crystal; symmetry; functional; remark; bulk modulus B [GPa]; experiment
TaPd₆Cu₅; Cmmm, #65; PBEsol; -; 194; -
Y2Si2O7; P43212; r²SCAN; -; 158; Y2Si2O7 (γ, P21/c): bulk modulus 112 GPa (ceramic)
Ge2TiSiO8; Pmmm; rigid-ion Morse (force field); -; 275; -
Sc₂Nb₂BiAs; Cmcm, #63; SevenNet-l3i5 (machine-learned potential); -; 94; -
Zr3TiCo4Ni4Zn4; I-42m; SevenNet-0 (machine-learned potential); doubtful: it relaxed to a cell whose proportions differ from the given one's by over 8%; 150; -
InGa₂Te₂Se; Cm, #8; PET-OMat-S+D3(BJ) (machine-learned potential); -; 23; -
ordered AlP₀.₅As₀.₅; P6̄m2, #187; PBEsol; -; 100; -
ordered ZnTe₀.₂₅Se₀.₇₅; R3̄m, #166; rVV10; -; 28; -
NiAs-type AlAs; P63/mmc; r²SCAN; -; 94; bulk modulus 73 GPa (NiAs type, high-pressure phase, extrapolated to zero pressure, EDXD)
BaHg₂Ga₃; P6/mmm, #191; PBEsol; -; 49; -
Pb₃SnSe₂Te₂; Cm, #8; PET-OMat-S (machine-learned potential); -; 34; -
Ga3BNP3; Cm; MACE-MPA-0 (machine-learned potential); -; 79; -
BaMgPtGe₂; I4̄m2, #119; PBEsol; -; 71; -
TiAgZnIn; P4mm, #99; PBEsol; -; 109; -
ordered Na₀.₂₅Li₀.₇₅H₃Si₂O₆; P1, #1; PBEsol; doubtful: the cell isn't fully relaxed; 38; -
GaScInN₃; Cc, #9; PET-OMat-S (machine-learned potential); -; 136; -
RbScTe₂; P6₃/mmc, #194; PBEsol; -; 32; -
MgNi₂H₃; Cmce, #64; PET-OMat-S (machine-learned potential); -; 110; -
SrNiCuSi; P6̄m2, #187; PBEsol; -; 78; -
SrCu2SiS4; I-42m; PET-OMAD-S (machine-learned potential); -; 62; -
CsCrSe2; R3m; PET-OMat-S (machine-learned potential); -; 41; -
Sc₄Au₃Ge; R3̄m, #166; PET-MAD-S 1.6 (machine-learned potential); -; 92; -
Al₂SeSCl₂; Pm, #6; PET-MAD-S 1.6+D3(BJ) (machine-learned potential); -; 28; -
Pb₆Te₃SeBr₄; P1, #1; PET-MAD-S 1.6 (machine-learned potential); -; 14; -
HfTiAs; I4/mmm; PBEsol; -; 155; -
Ca₆SeS₅; C2/m, #12; PET-OMat-S (machine-learned potential); -; 52; -
Ti₈Al₂CN₅; P3̄m1, #164; MACE-MPA-0 (machine-learned potential); -; 206; -
Br₂ICl; C2/m, #12; PET-MAD-S 1.6+D3(BJ) (machine-learned potential); -; 11; -
AuAg₆Zn₂; C2/m, #12; PET-OMat-S (machine-learned potential); -; 90; -
Ca2Pt2Pd2P3; I-4m2; PET-MAD-S 1.6 (machine-learned potential); -; 116; -
Ni₃CuAl₂; Cmmm, #65; MACE-MPA-0 (machine-learned potential); -; 154; -
Sr2Zn2In5Ga; Amm2; PBEsol; -; 49; -